Calculated properties

Compound; Space group; Case; Theory; Remark; Result
BiCu6O8; Fm-3m, no. 225; neutral Bi self-interstitial, supercell of 30 atoms; PBEsol+DMFT; -; "max. long-lived d moment (PM state) 0.761 Bohr magnetons; largest instantaneous d-electron local moment 0.943 Bohr magnetons"
B2 FeCo; -; -; PBEsol+DMFT; -; "max. long-lived d moment (PM state) 2.410 Bohr magnetons; largest instantaneous d-electron local moment 2.677 Bohr magnetons"
Fe3YBa2O8; P4/mmm, no. 123; -; PBEsol+DMFT; not the ground state; "max. long-lived d moment (PM state) 4.654 Bohr magnetons; largest instantaneous d-electron local moment 4.686 Bohr magnetons"
Zn2AuMn; I-4m2, no. 119; (100) slab, 8.0 Å thin film; PBEsol+DMFT; -; "max. long-lived d moment (PM state) 3.796 Bohr magnetons; largest instantaneous d-electron local moment 3.860 Bohr magnetons"
CoSe2; C2/m, no. 12; -; PBEsol+DMFT; -; "max. long-lived d moment (PM state) 0.237 Bohr magnetons; largest instantaneous d-electron local moment 1.396 Bohr magnetons; quasiparticle mass enhancement 1.351"
Heusler Co2MnGa; Fm-3m; Sn substituting for Mn, 1 in 8; PBEsol+DMFT; -; "max. long-lived d moment (PM state) 3.377 Bohr magnetons; largest instantaneous d-electron local moment 3.571 Bohr magnetons"
Mn3Si; Fm-3m, no. 225; Cr-on-Si substitution, 1 out of 8; PBEsol+DMFT; -; "max. long-lived d moment (PM state) 3.111 Bohr magnetons; largest instantaneous d-electron local moment 3.378 Bohr magnetons"
Ni2Co3Ir; P3m1, no. 156; -; PBEsol+DMFT; -; "max. long-lived d moment (PM state) 0.891 Bohr magnetons; largest instantaneous d-electron local moment 1.656 Bohr magnetons; quasiparticle mass enhancement 2.121"